Q: What does BEEF-vdW give for a neutral vacancy on the nickel sublattice in TiNiSi4 [C2/m, monoclinic] (calculated in a cell of 36 atoms)?
A: The density of states within about 0.4 eV of the Fermi energy is 0.386 states/eV per atom.